{"compound": "clean tungsten (110) surface", "system": "reaction [C4H9S]* + AlCl3 → Cl* + [C4H9S]AlCl2* at a full inhibitor layer of butanethiol (bound by BuSH → C4H9S* + ½ H2; 6.1 per nm²), A = 1.48 nm² per cell", "method": "rev-vdW-DF2//r²SCAN+rVV10", "remark": "not checked against measurements; other bonds change too", "final-state energy with products adsorbed, relative to reactants at infinite separation [eV]": 0.25, "reaction energy from the separated reactants to the separated products [eV]": 2.09}
{"compound": "bare Mo(110)", "system": "reaction MoO2Cl2 → MoO2Cl* + Cl* at a full inhibitor layer of benzoic acid (bound by PhCOOH → C7H5O2* + ½ H2; 2.0 per nm²), less one molecule per cell,, 1.54 nm² cell, gas at 10 Pa", "method": "transition-state theory on rev-vdW-DF2//r²SCAN+rVV10", "remark": "not checked against measurements; the product can fall back, so it assumes a further step that takes 1 s; with estimated vibrations", "log10 of the site-normalised net rate (s⁻¹) at 250 °C, parallel reactions not considered": 0.2, "log10 of the site-normalised net rate (s⁻¹) at 400 °C, parallel reactions not considered": 0.2, "log10 of the site-normalised net rate (s⁻¹) at 550 °C, parallel reactions not considered": 0.2}
{"compound": "amorphous HfO2 with 6.7 OH per nm²", "system": "reaction O-H* + Y(MeCp)3 → O-Y(MeCp)2* + MeCpH (Y(MeCp)3 = tris(methylcyclopentadienyl)yttrium) at a full inhibitor layer of (dimethylamino)trimethylsilane (bound by SiMe3(NMe2) + H* → SiC3H9* + C2H7N; 2.5 per nm²), less one molecule per cell,, 1.19 nm² cell, gas at 10 Pa", "method": "transition-state theory on rev-vdW-DF2//r²SCAN+rVV10", "remark": "not checked against measurements; one patch of a glass that a learned potential made; with estimated vibrations", "Arrhenius activation energy at 250 °C, relative to the adsorbed state [eV]": 1.15, "log10(k/s⁻¹) from the adsorbed state at 250 °C": -0.4, "decadic logarithm of the reverse reaction rate constant, k in s⁻¹, at 250 °C": 7.5, "log10 of the reaction probability per impingement at T = 250 °C": -11.3}
{"compound": "amorphous SiO2 with 4.1 OH per 100 Å² of surface", "system": "MoO2Cl2 adsorbed on a full inhibitor layer of octylphosphonic acid (bound by OctPO3H2 + OH* → PC8H18O3* + H2O; 4.1 per nm²), cell footprint 1.45 nm², gas pressure set to 10 Pa", "method": "transition-state theory on rev-vdW-DF2//r²SCAN+rVV10", "remark": "not checked against measurements; one patch of a glass that a learned potential made; the slab has a lower form; with estimated vibrations", "log10 of the equilibrium fractional coverage by the intact molecule at 400 °C, ignoring reactions": -10.0}
{"compound": "bare (100) face of TiN", "system": "reaction Mo(CO)6 → Mo(CO)5* + CO* at a full inhibitor layer of butylphosphonic acid (bound by BuPO3H2 → PC4H10O3* + ½ H2; 5.6 per nm²), A = 1.78 nm² per cell", "method": "r²SCAN+rVV10", "remark": "not checked against measurements; a surface atom is drawn up, over an unknown barrier; from a constrained structure, not a true saddle; its electronic state is in doubt", "ETS relative to the separated reactants [eV]": 8.44, "activation energy from the adsorbed state [eV]": 8.75, "transition-state destabilization by the inhibitor (positive if raised), inhibited minus uninhibited surface at their respective best sites [eV]": 9.52}
{"compound": "clean ruthenium (0001) surface", "system": "bis(ethylcyclopentadienyl)ruthenium adsorbed on a full inhibitor layer of hexanethiol (bound by HexSH → C6H13S* + ½ H2; 5.7 per nm²), less one molecule per cell,, A = 1.57 nm² per cell", "method": "transition-state theory on rev-vdW-DF2//r²SCAN+rVV10", "remark": "not checked against measurements; with estimated vibrations", "150 °C rate constant for desorption as the intact molecule, as log10(k/s⁻¹)": 12.8}
{"compound": "(NH2 + H)/Si(100)-(2×1) (1 NH2 and 1 H per dimer, all NH2 on the same side of the row)", "system": "reaction N-H* + Ru(tmm)(CO)3 → N-Ru(CO)3(tmm·H)* (Ru(tmm)(CO)3 = tricarbonyl(trimethylenemethane)ruthenium), A = 1.18 nm² per cell", "method": "HSE06-D3(BJ)//r²SCAN+rVV10", "remark": "not checked against measurements", "final-state energy with products adsorbed, relative to reactants at infinite separation [eV]": -0.02}
{"compound": "a-Si3N4 with 4.3 NH2/nm² and 4.3 NH/nm²", "system": "reaction [C2H3O2]* + MoCp2H2 → H* + [C2H3O2]MoH(C5H5)2 (MoCp2H2 = bis(cyclopentadienyl)dihydridomolybdenum) at a full inhibitor layer of acetic acid (bound by AcOH + NH2* → C2H3O2* + NH3; 4.3 per nm²), cell footprint 1.16 nm², gas pressure set to 10 Pa", "method": "transition-state theory on rev-vdW-DF2//r²SCAN+rVV10", "remark": "not checked against measurements; its edge-sharing tetrahedra may be unusually reactive; one patch of a glass that a learned potential made; the slab has a lower form; with estimated vibrations", "log10(k/s⁻¹) from the adsorbed state at 250 °C": -18.9}
{"compound": "wurtzite CoO(0001) with 5.7 bridging OH per nm² (a model of cobalt's native oxide)", "system": "reaction O-[C3H9Si]* + Ru(EtCp)2 → O-Ru(EtCp)* + [C3H9Si]EtCp (Ru(EtCp)2 = bis(ethylcyclopentadienyl)ruthenium) at a full inhibitor layer of (dimethylamino)trimethylsilane (bound by SiMe3(NMe2) + H* → SiC3H9* + C2H7N; 2.8 per nm²), less one molecule per cell,, 1.40 nm² cell", "method": "optB88-vdW//r²SCAN+rVV10", "remark": "not checked against measurements; a higher saddle may lie on the way; from a constrained structure, not a true saddle; this method nearly closes the oxide's gap", "ETS relative to the separated reactants [eV]": 2.68, "activation energy from the adsorbed state [eV]": 3.87}
{"compound": "clean copper (111) surface", "system": "reaction HfCp(OMe)3 → Hf(C5H5)(OMe)2* + OMe* (HfCp(OMe)3 = (cyclopentadienyl)trimethoxohafnium) at a full inhibitor layer of acetic acid (bound by AcOH → C2H3O2* + ½ H2; 6.7 per nm²), less one molecule per cell,, cell footprint 1.48 nm², gas pressure set to 10 Pa", "method": "transition-state theory on r²SCAN+rVV10", "remark": "not checked against measurements; the inhibitors move aside, over an unknown barrier; the product can fall back, so it assumes a further step that takes 1 s; with estimated vibrations", "log10 of the site-normalised net rate (s⁻¹) at 150 °C, parallel reactions not considered": -6.2, "log10 of the site-normalised net rate (s⁻¹) at 250 °C, parallel reactions not considered": -8.2, "log10 of the site-normalised net rate (s⁻¹) at 350 °C, parallel reactions not considered": -9.5}
{"compound": "bare a-Al2O3", "system": "reaction HfCl4 → HfCl3* + Cl* at a full inhibitor layer of aniline (bound by aniline → C6H6N* + H*; 2.7 per nm²), less one molecule per cell,, cell footprint 1.11 nm², gas pressure set to 10 Pa", "method": "transition-state theory on optB88-vdW//r²SCAN+rVV10", "remark": "not checked against measurements; one patch of a glass that a learned potential made; with estimated vibrations", "Arrhenius activation energy at 250 °C, relative to the adsorbed state [eV]": 1.02, "log10(k/s⁻¹) from the adsorbed state at 250 °C": 3.3, "decadic logarithm of the reverse reaction rate constant, k in s⁻¹, at 250 °C": 5.0, "log10 of forward reaction events per site per second at 250 °C, disregarding the reverse reaction": 3.2}
{"compound": "hydroxylated hexagonal La2O3(0001), with 10.0 OH per nm²", "system": "reaction HfCl4 → HfCl3* + Cl* at a full inhibitor layer of aniline (bound by aniline + OH* → C6H6N* + H2O; 3.3 per nm²), 1.20 nm² cell, gas at 10 Pa", "method": "transition-state theory on ωB97M-V//r²SCAN+rVV10", "remark": "not checked against measurements; from a constrained structure, not a true saddle; other bonds change too; the slab has a lower form; the surface has many forms, and lower ones may exist; the top may be a constrained point on the way into the layer; with estimated vibrations", "log10(k/s⁻¹) from the adsorbed state at 250 °C": 3.7}